* single Fe atom on suspended monolayer h-BN with a six-atom nanopore (one ring missing), 6 rim atoms each saturated by one H: HSE06+rVV10 on r2SCAN+rVV10 geometries (remark: the same calculation in r2SCAN+rVV10 missed its lab check) penetration transition-state energy vs. free atom 0.84 eV, energy at the through-sheet saddle point with respect to an adatom on the defect-free sheet 0.83 eV
* RuAl (CsCl prototype), Σ3 (111)[1-10] symmetric tilt grain boundary, Ta on Al site, solute coverage of one atom per 0.62 nm²: r2SCAN (remark: not checked against measurements) ΔE_seg for the lowest-energy segregation site, bulk RuAl substitutional reference (negative = attractive) 0.62 eV
* hydroxylated wurtzite ZnO(0001) bearing 5.6 bridging OH groups per nm², reaction O-H* + BCl3 → O-BCl2* + HCl (first ligand exchange), cell area 1.08 nm²: RPBE//r2SCAN+rVV10 (remark: r2SCAN+rVV10 missed its lab check on barriers; a barrierless path may exist; a higher saddle may lie on the way; other bonds change too; the polar slab has an unscreened field; the saddle may be that of another motion) ΔE‡ from an intermediate 1.57 eV, energy of the transition state with respect to the infinitely separated reactants -0.80 eV, E_b,rev from an intermediate state 1.25 eV, overall activation energy (maximum energy increase from any state to any later state, including desorption) 1.57 eV
* NbN [P-6m2, hexagonal], interstitial chlorine atom (Cl_i), minimum-energy configuration, Cl_N plus kicked-out N, Cl coordination 6 Nb + 9 N, off-lattice host N, μ_Cl from HCl (reactant) and H2 (product): PBEsol on rescaled r2SCAN geometries (remark: not checked against measurements; the small cell strains the interstitial, raising its energy) energy of solution ΔE_sol (ZPE not included) 8.74 eV, E_sol incl. r2SCAN ZPE 8.77 eV
* amorphous oxide with a metal composition of In:Ga:Zn = 4:1:1, In atom (with a share of the trapped electrons; neighbours O at 2.08, 2.10, 2.12 and 2.22 Å; nearest metal In at 2.99 Å; 1.99 Å from the defect) at an O vacancy with one H 2.5 Å away (charge -1; as H on metal; the missing O was bonded to 4 In; the metals nearest to the vacant site are In at 1.9 Å, In at 2.0 Å, In at 2.0 Å, In at 2.4 Å and In at 3.7 Å): LAK ΔSCF on r2SCAN geometries (remark: not checked against measurements; a learned potential made the glass; the structure isn't a minimum in HSE06; it may ionize in a larger cell; metals trap two of the electrons, and in HSE06 such forms are almost never as stable as charge +1; includes a lasting rearrangement of the glass; without the cell's charged background, about 0.2 eV higher per unit of positive charge) In 3d core-level shift (CLS) from the mean In binding energy in the pristine film -0.48 eV
* Rh(hfac)(CO)* → Rh(CO)* + hfac* on the Rh(100) surface, hfac: hexafluoroacetylacetonate: harmonic transition-state theory on rev-vdW-DF2 (remark: this method missed its lab check on barriers) log10(k_1/s⁻¹), forward step, T = 200 °C 0.0, log10(k_1/s⁻¹), forward step, T = 300 °C 2.2, log10(k_1/s⁻¹), forward step, T = 400 °C 3.8, 300 °C reverse rate constant per site at unit coverages, log10(k/s⁻¹) 4.9
* amorphous oxide of In and Zn in the atomic ratio 2:1, O atom (bonded to 3 In and 1 Zn; 3.81 Å from the defect) at an O vacancy holding two H (charge 0; as two H on metals; the missing O was bonded to 4 In; nearest metals In at 2.1 Å, In at 2.3 Å, In at 2.4 Å, In at 2.8 Å and Zn at 3.7 Å): r2SCAN (remark: not checked against measurements; a learned potential made the glass; with the core hole its sign may differ) O 1s BE shift (initial state only) vs. mean O BE of the defect-free film -0.12 eV, O 1s binding energy shift in the initial-state approximation, relative to the same atom without the defect 0.15 eV
* first intermediate (INT1) of the GaCl2(H2O)-OGa(OH)2(H2O) + HF2⁻ reaction in water (Ga–O bond cleavage, cluster model of Ga2O3), 3 further explicit waters, etchant at 1 mol/L, a path on which the metal first binds the new group; at this point: with the bond whole and a new group other than water on the metal: ωB97M-V/SMD//B3LYP-D4 Wiberg bond order (WBO) of the gallium–oxygen bond to the leaving group 0.38, IAO charge on the central Ga atom 1.06 e, intrinsic atomic orbital (IAO) charge of the departing oxygen -0.82 e, WBI of the newly formed Ga–F bond 0.43
* reaction MoCl4(g) + 1/2 H2(g) + NH3(g) → MoN(s) + 4 HCl(g): RPBE//rev-vdW-DF2 (remark: this method missed its lab check, putting depositions too far uphill) reaction energy without zero-point or thermal corrections 1.05 eV, thermodynamic driving force as ΔG of reaction at 200 °C, each gas at 1 bar 0.06 eV, thermodynamic driving force as ΔG of reaction at 300 °C, each gas at 1 bar -0.09 eV, thermodynamic driving force as ΔG of reaction at 400 °C, each gas at 1 bar -0.24 eV
* Hf(NMe2)4 adsorbed on hydroxylated MgO(111), with 13.1 bridging OH per nm², coverage 1.09 per nm², intact: r2SCAN+rVV10 surface deformation energy 0.73 eV, deformation energy of the adsorbate 1.05 eV, interaction energy (E_int) of the distorted fragments, adsorbate and surface -2.70 eV, dispersion component of the adsorption energy from the nonlocal correlation functional -0.90 eV
* reaction Co(CO)3(NO)* → Co(CO)3* + NO* on Al/Co-terminated CoAl(110) precovered with 4.4 H per nm², supercell area of 0.91 nm²: harmonic transition-state theory on rev-vdW-DF2 (remark: this method missed its lab check on clean surfaces' barriers; the program warned about an electronic state; may be too fast, as any rise to the separated fragments isn't counted) log10(k_1/s⁻¹), forward step, T = 200 °C 5.9, log10(k_1/s⁻¹), forward step, T = 300 °C 7.2, log10(k_1/s⁻¹), forward step, T = 400 °C 8.1, log10(s_r) at 300 °C, with s_r the reactive sticking coefficient without blocking by the layer 0.0
* α-Al2O3, hafnium on the aluminum site neighboring magnesium on the aluminum site (Hf_Al–Mg_Al), lowest-energy structure taken separately for each charge: DD-r2SCAN (remark: the supercell may bias an open shell's anisotropy; not checked against measurements) lowest principal elastic dipole moment at charge -1 and E_F = E_v (positive sign: defect expands the lattice) 14.2 eV, intermediate principal value of the elastic dipole tensor (positive = expansive) for charge state -1, Fermi level at the VBM 35.2 eV, elastic dipole tensor, max. principal value (q = -1, E_F at VBM, > 0 for expansion) 35.2 eV
* CH3 on Al/Rh-terminated RhAl(110) in the presence of preadsorbed PF3 (3.0 × 10¹⁴ cm⁻²), supercell area of 1.01 nm²: rev-vdW-DF2 nearest surface Rh distance from adsorbate C 2.27 Å, nearest surface Al distance from adsorbate C 2.33 Å, maximum C-H bond length within the adsorbate 1.11 Å
* aminated monoclinic HfO2(001) with 3.8 × 10¹⁴ cm⁻² bridging NH2 and 3.8 × 10¹⁴ cm⁻² bridging OH, surface N atom (bonded to 2 H and Hf, and to O of the adsorbate; 0.6 Å above the adsorbate-free surface's top heavy atom) beside adsorbed atomic O, 0.95 nm⁻² coverage: PBEsol ΔSCF on r2SCAN+rVV10 geometries (remark: its lab check passed, but had no case like this; the surface is metastable, as it has a lower form; at best metastable, as a reacted form is lower; a bond of the surface opens) BE(N 1s) relative to E_vac of the surface prior to adsorption (single-line experimental calibration) 405.34 eV
* β-Ga2O3, aluminum on the gallium site neighboring beryllium on the gallium site (Al_Ga–Be_Ga), charge 0, spin 1/2, on the Ga site with 4 O at a mean 1.84 Å and the Ga site with 6 O at a mean 2.00 Å, about C1 symmetry, nucleus: O with 1 Be at 2.01 Å and 2 Ga at 2.08 Å, with the most spin: r2SCAN on HSE06 geometries (remark: in a test radical the isotropic part was over 25% off the all-electron value) ¹⁷O hyperfine coupling (A_xx + A_yy + A_zz)/3 -102 MHz, ¹⁷O anisotropic HFCC A_aniso (A∥ = A_iso + 2A_aniso) -125 MHz
* clean Pt(111) surface, C atom (bonded to 3 H and Si; one of 3 alike) of intact adsorbed SiMe3Cl, 0.94 nm⁻² coverage: RPBE ΔSCF on r2SCAN+rVV10 geometries (remark: not checked against measurements; at best metastable, as a reacted form is lower) work-function-corrected C 1s BE shift (adsorbate-free surface Φ added) relative to C bonded to 3 H and Si in gas-phase TMSCl -0.96 eV
* short-circuited Ru(0001)/Hf0.5Zr0.5O2(111)/Ru(0001) capacitor with a polar Pca2_1 film, 6 cation planes thick, ordered alloy, hcp Ru strained to fit the film, abrupt single-domain model, polarization counted from cubic fluorite, with Zr in place of all the outermost cations at its top interface: RPBE on r2SCAN+rVV10 geometries (remark: not checked against measurements; such voltages were far off in lab checks, mostly with the wrong sign) built-in voltage (Φ_Bn,top − Φ_Bn,bottom)/q at D = 0 0.04 V
* β-phase Si3N4 (0001) surface with areal densities of 6.0 NH2/nm² and 6.0 NH/nm², band of the rock of CH3 bonded to O (4 modes per cell) at the reacting site after the step N-H* + Si(nPr)(OMe)3 → N-Si(nPr)(OMe)2* + MeOH, 1.5 nm² surface cell: r2SCAN+rVV10 (remark: such values missed their lab check in r2SCAN+rVV10; the product may have lower forms) intensity-weighted band centre (harmonic) 1199 cm-1, harmonic freq. (deuterated, H → D) 932 cm-1
* amorphous oxide of Ga and Zn in the atomic ratio 5:1, O atom (bonded to 2 Ga and 1 Zn; 3.47 Å from the defect) at an O vacancy (charge 0; the missing O was bonded to 3 Ga; nearest metals Ga at 1.6 Å, Ga at 1.7 Å, Ga at 2.3 Å, Ga at 3.2 Å and Ga at 3.3 Å): r2SCAN (remark: such values missed their lab check; a learned potential made the glass; includes a lasting rearrangement of the glass; the sign means little, as η is near 1) NQCC C_Q for ¹⁷O -4.26 MHz, quadrupolar asymmetry 0.95
* amorphous In-Ga-Zn oxide (In:Ga:Zn = 1:3:6), O atom (bonded to 2 Ga and 1 Zn; 3.04 Å from the defect) (the higher in coupling of 2 such) at an O vacancy (charge 0; the missing O was bonded to 1 Ga and 3 Zn; nearest metals Zn at 1.5 Å, Ga at 1.6 Å, Zn at 2.0 Å, Zn at 2.7 Å and Zn at 3.5 Å): HSE06 on r2SCAN geometries (remark: such values missed their lab check; a learned potential made the glass) NQCC C_Q for ¹⁷O 6.45 MHz
* α-quartz SiO2 [P3221, trigonal], hafnium on the silicon site neighboring an interstitial sodium atom (Hf_Si–Na_i), net spin moment: 0 μB for charge +1, 1 μB for charge 0: DD-r2SCAN (remark: one charge is never the lowest (negative U); from an extrapolated curve; such barriers missed their lab check, and real ones can be far lower) classical electron capture barrier at charge +1 from the configuration coordinate diagram 0.01 eV, Marcus activation energy for electron capture by the defect in charge state +1 0.01 eV
* ordered AlSb0.5As0.5 [P-4m2, tetragonal], interstitial nitrogen atom (N_i), alloy with ordered site occupancies: DD-RSH-CAM shortest N–Al separation, defect charge +1 1.80 Å, shortest N–Al separation, defect charge 0 1.80 Å, shortest N–Al separation, defect charge -2 1.88 Å, shortest N–Al separation, defect charge -3 1.91 Å
* fivefold site on the (100) surface of ScF3, ligand transfer F* + SiCl4 → Cl* + SiFCl3, which hands Cl to a top Sc atom (originally bonded to 5 F), 1.62 nm² supercell: r2SCAN+rVV10 ΔZPE of activation from the adsorbed state 0.00 eV, difference in zero-point vibrational energy between the transition state and the separated reactants 0.02 eV, zero-point energy contribution to the adsorption energy prior to reaction 0.02 eV, ΔZPE of reaction (separated reactants → separated products) 0.02 eV
* amorphous Ga-Zn oxide (Ga:Zn = 2:1), O atom (bonded to 2 Ga and 1 Zn; 3.00 Å from the defect) at an O vacancy with one H 4.1 Å away (charge -1; as H on metal; the missing O was bonded to 2 Ga and 1 Zn; the metals nearest to the vacant site are Zn at 1.3 Å, Ga at 1.4 Å, Ga at 2.5 Å, Ga at 3.3 Å and Ga at 3.7 Å): LAK on r2SCAN geometries (remark: such values missed their lab check; a learned potential made the glass; metals trap two of the electrons; includes a lasting rearrangement of the glass) NQCC C_Q for ¹⁷O 4.52 MHz